Calculations on thermal ALD of ruthenium on Ru(101̄1) with bis(ethylcyclopentadienyl)ruthenium as the precursor and H₂O as the co-reactant (doses: 10 Pa for 2 s then 100 Pa for 10 s, with 5 s purges) with a mean-field microkinetic model on r²SCAN+rVV10//rev-vdW-DF2 (worse than guessing on published processes) (remark: this model missed its lab check; the model has no sink for the precursor's carbon, so any that stays limits growth; no growth of Ru, with solid C favoured; that may be false, as this functional puts deposition too far uphill) yield a net number of Ru atoms deposited per unit area per cycle at 100 °C of 0.00 atoms/nm².